Computed values

When hexagonal silver bismuth sulphide (AgBiS2) (space group P6_3mc, no. 186) is calculated with r2SCAN meta-GGA, the magnetic moment per atom is 0.00 μB per atom.
We ran r2SCAN meta-GGA on monoclinic Cs2PtHfTe4 (space group P2/m, no. 10) and found that its magnetic moment per atom is 0.00 μB per atom.
When Nd2Sc2SnSiO (space group C2/m) is calculated with r2SCAN meta-GGA (remark: 4f moments left out), the magnetic moment per atom is 0.24 μB per atom.
We ran r2SCAN meta-GGA on trigonal GaSn3I5Cl4 (space group P-3, no. 147) and found that its magnetic moment per atom is 0.00 μB per atom.
When monoclinic K2NH2 (space group C2, no. 5) is calculated with r2SCAN+rVV10, the magnetic moment per atom is 0.00 μB per atom.
We ran r2SCAN+rVV10 on monoclinic HfNb3Se2 (space group C2/m, no. 12) and found that its magnetic moment per atom is 0.00 μB per atom.
When trigonal CsY3Zr5N9 (space group P3m1, no. 156) is calculated with r2SCAN meta-GGA, the magnetic moment per atom is 0.00 μB per atom.
We ran r2SCANh on cubic ZrCuGa (space group F-43m, no. 216) and found that its magnetic moment per atom is 0.00 μB per atom.